Calculated properties

[r2SCAN+U] triclinic MgV₂F₆ [P1]: density = 3.69 g/cm³, energy above competing phases = 33 meV/atom
[r2SCAN+rVV10] rhombohedral RbBiSe₂ [R3̄m]: energy to give off solid Se = 1.05 eV per Se atom, mass that the first step gives off as Se = 17.5 %
[evGW0 from r2SCAN] orthorhombic BeSiN₂ (beryllium silicon nitride) [Pmc2₁]: least direct gap by evGW0 = 8.04 eV
[r2SCAN+D4] tetragonal AcTeBr [P4/nmm]: density = 7.30 g/cm³, energy above competing phases = -2 meV/atom
[r2SCAN] LiLaSnP2 [Pnma]: density = 4.43 g/cm³, energy above competing phases = 23 meV/atom, cohesive energy = 4.06 eV/atom
[DD-r2SCANH with spin-orbit coupling] NaSbSe2 [C2/c]: calculated band gap = 1.18 eV; vs expt.: NaSbSe2 (Fm-3m): band gap = 1.3 eV (298 K, approximate)
[r2SCAN] monoclinic Sr₂Bi₂O₃S₂ [C2]: net magnetic moment = 0.00 μB/atom
[PBEsol+DMFT at 600 K] orthorhombic MnO(OH) (manganese oxyhydroxide) [Pmn2₁], double counting: following, kelvin: 600: magnetic ions' share of the states at the poorer edge of the gap by DMFT, taken as 0 if there is no gap or a wide band sets it = 67 %
[r2SCAN+rVV10] Mn4F13 [P1]: calculated band gap = 0.27 eV
[r2SCAN] hexagonal Sc₆RhTe₂ [P6̄2m]: density = 5.25 g/cm³, energy above competing phases = -6 meV/atom, cohesive energy = 4.66 eV/atom, states at Fermi level = 0.91 per eV per atom
[r2SCAN+rVV10] tetragonal RbNaSe [P4/nmm]: net magnetic moment = 0.00 μB/atom
[r2SCAN] rhombohedral LiV₃O₆ [R3]: volume = 9.6 Å³/atom
[HSE06] hexagonal TlInSeS [P6₃mc]: calculated least direct gap = 1.59 eV
[PBE0] cubic Cs₂PbCdF₆ [Fm3̄m]: volume = 20.5 Å³/atom
[HSE06] monoclinic NaCaLa₂Sb₃ [Cc]: calculated band gap = 0.62 eV
[r2SCAN+D4] Bi2AlI5 [P21/m]: volume = 43.5 Å³/atom
[HSE06] monoclinic Cs₄PdPb₄ [C2/c]: calculated least direct gap = 0.95 eV
[r2SCAN] orthorhombic YTiB₄ [Cmmm]: largest atomic moment = 0.26 μB, magnetisation = 0.09 T, size of the spin polarisation at Fermi level = 31 %, lead of parallel spins over the best other order = 9 meV per magnetic atom
[r2SCAN] Sr2NiO2Cl2 [I4/mmm]: formation energy = -2.43 eV/atom
[HSE06] triclinic Cs₄Fe₂S₅ [P1̄]: calculated band gap = 2.85 eV
[vdW-DF-cx] SmOF [P63mc]: volume = 13.3 Å³/atom
[PBE] hexagonal Hf₂MoRe₃ [P6₃/mmc]: bulk modulus = 243 GPa
[optB86b-vdW] orthorhombic BrCl (bromine monochloride) [Cmcm]: formation energy = -0.17 eV/atom
[the RPA on the volume (on PBEsol's orbitals)] trigonal Mg₂Al₂Se₅ [P3̄m1]: volume by the RPA = 23.37 Å³ per atom